DFT results

GeSiO4 (space group P1), P1 order with 25% unlike pairs; optB86b-vdW (remark: doubtful: it includes the strain energy of another functional's geometry); total energy with respect to the C2 configuration with 75% unlike-atom pairs: -20.32 meV/atom